DFT results

HSE06 run on an adatom of In on free-standing monolayer PdSe2 (pentagonal) (remark: such sites, shapes and spins missed their lab check) finished: net magnetic moment from spin at q = +1 = 0.0 Bohr magnetons, nearest-neighbor distance of the In atom (to Pd) in the +1 charge state = 2.92 angstrom, In height above the top atomic layer in charge state +1 = 1.67 angstrom, q_Bader(In), charge state +1 = 0.71 e, net magnetic moment from spin at q = 0 = 1 Bohr magnetons, nearest-neighbor distance of the In atom (to Se) in the 0 charge state = 2.91 angstrom
HSE06-D3(BJ) on r2SCAN+rVV10 geometries run on one HF molecule on free-standing graphene with a four-atom hole (one C and its three neighbours), at the maximum of the minimum-energy path through the sheet (remark: the spin state depends on the k-mesh) finished: total magnetic moment = 2 Bohr magnetons
HSE06 run on H interstitial adjacent to the Ga-terminated GaAs(001)/HfO2 interface, 4.4 Å into the amorphous HfO2 from interface 2, the lower cation-terminated (001) face of GaAs against HfO2, bonded to 1 O at charge +1, bonded to 2 Hf at charge -1 (remark: one site in one model) finished: total spin magnetic moment (q = -1) = 0.00 Bohr magnetons, shortest bond length of the H atom, to Hf, charge state -1 = 1.974 angstrom, intrinsic atomic orbital (IAO) partial charge of H in charge state -1 = -0.30 e
HSE06 run on near-interface Si vacancy bearing 3 H atoms in the Si4O5N2/Si(001) stack, 1.0 Å from interface 1 on the Si side (remark: one site in one model; its depth differs with its charge) finished: total spin magnetic moment (q = +3) = 0.00 Bohr magnetons
HSE06 run on an O vacancy near the interface of Hf0.5Zr0.5O2/SiO2 on Si(001), 0.1 Å into the amorphous SiO2 from interface 2, the first interface of SiO2 with Hf0.5Zr0.5O2, at a site bonded to 1 Hf + 1 Si + 1 Zr (remark: one site in one model) finished: total spin magnetic moment (q = 0) = 0.00 Bohr magnetons, shortest Si–Hf separation across the vacancy, charge state 0 = 2.96 angstrom
HSE06 run on pair of C-on-S defects facing each other across a suspended 2H-WS2 monolayer (remark: such sites, shapes and spins missed their lab check) finished: net magnetic moment from spin at q = +1 = 1 Bohr magnetons, net magnetic moment from spin at q = 0 = 0.0 Bohr magnetons, net magnetic moment from spin at q = -1 = 1 Bohr magnetons, net magnetic moment from spin at q = -2 = 0.0 Bohr magnetons
HSE06 run on an O vacancy with added H near the interface of amorphous HfO2 on amorphous SiO2, 5.5 Å into the amorphous SiO2 from interface 1 (remark: one site in one model; the passivant doesn't stay bonded at the defect; its depth differs with its charge) finished: total spin magnetic moment (q = -1) = 0.00 Bohr magnetons, shortest bond length of the H atom, to Si, charge state -1 = 1.465 angstrom, intrinsic atomic orbital (IAO) partial charge of H in charge state -1 = -0.22 e
HSE06 run on Si on Al's site near the interface of amorphous Al2O3 on amorphous SiO2, 1.7 Å into the amorphous Al2O3 from interface 2, at a site bonded to 4 O (remark: one site in one model) finished: total spin magnetic moment (q = -1) = 0.00 Bohr magnetons, shortest bond length of the Si atom, to O, charge state -1 = 1.644 angstrom, intrinsic atomic orbital (IAO) partial charge of Si in charge state -1 = 1.17 e
HSE06 run on O-vacancy defect close to the Al2O3-on-InP(001) interface (InP termination: In), 1.1 Å into the amorphous Al2O3 from interface 1, the upper cation-terminated (001) face of InP against Al2O3, at a site bonded to 2 Al + 1 In (remark: one site in one model) finished: total spin magnetic moment (q = +2) = 0.00 Bohr magnetons, shortest Al–In separation across the vacancy, charge state +2 = 4.43 angstrom
HSE06 run on Ga dangling bond (backed by two As and one O) with Mg in place of the Ga near the interface of Al2O3 on cation-terminated In0.5Ga0.5As(001), 0.4 Å below interface 1 on the In0.5Ga0.5As side, top Al2O3/cation-terminated In0.5Ga0.5As(001) interface (remark: one site in one model) finished: total spin magnetic moment (q = 0) = 0.00 Bohr magnetons, shortest bond length of the Mg atom, to O, charge state 0 = 1.888 angstrom, intrinsic atomic orbital (IAO) partial charge of Mg in charge state 0 = 1.50 e
HSE06+D3(BJ) run on vacant O site near the amorphous HfO2/monolayer WSe2 interface, 4.6 Å deep in the a-HfO2 layer measured from interface 1, bonded to 4 Hf (remark: one site in one model) finished: total spin magnetic moment (q = +2) = 0.00 Bohr magnetons, shortest Hf-Hf distance across the vacancy in charge state +2 = 3.31 angstrom
HSE06 run on N on O's site near the interface of amorphous HfO2 on amorphous InGaZn4O7, 2.9 Å into the amorphous InGaZn4O7 from interface 2, at a site bonded to 1 Ga + 3 Zn (remark: one site in one model; its depth differs with its charge) finished: total spin magnetic moment (q = +4) = 1 Bohr magnetons, shortest bond length of the N atom, to O, charge state +4 = 1.329 angstrom, intrinsic atomic orbital (IAO) partial charge of N in charge state +4 = -0.03 e, max. Hirshfeld spin per atom (N, q = +4) = 0.55 Bohr magnetons
HSE06 run on interstitial O near the interface of SiO2 on 4H-SiC(11-20), 1.7 Å into the amorphous SiO2 from interface 1, bonded to 1 O + 1 Si at charge 0, bonded to 2 Si at charge -2 (remark: one site in one model; its rebonding leaves an atom further out short of a bond; its depth differs with its charge) finished: total spin magnetic moment (q = -2) = 0.00 Bohr magnetons, shortest bond length of the O atom, to Si, charge state -2 = 1.610 angstrom, intrinsic atomic orbital (IAO) partial charge of O in charge state -2 = -0.92 e
HSE06+D3(BJ) run on H interstitial near the amorphous HfO2/monolayer MoS2 interface, 0.5 Å inside a-HfO2 from interface 2, coordinated by 1 O (q = +1) or 1 Hf (q = -1) (remark: one site in one model) finished: total spin magnetic moment (q = -1) = 0.00 Bohr magnetons, shortest bond length of the H atom, to Hf, charge state -1 = 1.947 angstrom, intrinsic atomic orbital (IAO) partial charge of H in charge state -1 = -0.40 e
HSE06 run on vacant Ge site near the interface between a pseudomorphic Si0.5Ge0.5 layer and its Si(001) substrate, d_int = 7.7 Å in Si0.5Ge0.5 (interface #1), 1NN shell: 3 Ge, 1 Si (remark: one site in one model) finished: total spin magnetic moment (q = +1) = 1 Bohr magnetons, shortest Ge-Ge distance across the vacancy in charge state +1 = 2.92 angstrom, max. Hirshfeld spin per atom (Ge, q = +1) = 0.31 Bohr magnetons
HSE06 run on near-interfacial aluminum vacancy in the Al2O3/Al0.25Ga0.75N(0001) system, depth 0.8 Å in Al0.25Ga0.75N, interface 1 = Ga-polar (0001) Al0.25Ga0.75N meeting Al2O3, 3 N + 1 O nearest neighbours (remark: one site in one model) finished: total spin magnetic moment (q = +1) = 2 Bohr magnetons, shortest N-N distance across the vacancy in charge state +1 = 1.27 angstrom, max. Hirshfeld spin per atom (N, q = +1) = 0.99 Bohr magnetons